Calculated properties

We ran r2SCAN on Ba3RhAs3 (space group C2/m, monoclinic) and found that its V/N is 31.4 Å^3/atom.

When SrNbWTe5 (space group P-1, triclinic) is calculated with r2SCAN, the V/N is 31.9 Å^3/atom.

We ran r2SCAN+rVV10 on TiTaBi2 (space group Cmce, orthorhombic) and found that its V/N is 25.0 Å^3/atom.

When W2NiC2 (space group Pmm2, orthorhombic) is calculated with r2SCAN, the V/N is 10.5 Å^3/atom.

We ran r2SCAN on Sc2ZrTc (space group Cmcm, orthorhombic) and found that its V/N is 21.1 Å^3/atom.

When NaTiHg (space group P-1, triclinic) is calculated with r2SCAN, the V/N is 22.7 Å^3/atom.

We ran r2SCAN on NbCrC (space group P4/nmm, tetragonal) and found that its V/N is 12.1 Å^3/atom.

When FeOs2Al2 (space group I4/mmm, tetragonal) is calculated with r2SCAN, the V/N is 13.6 Å^3/atom.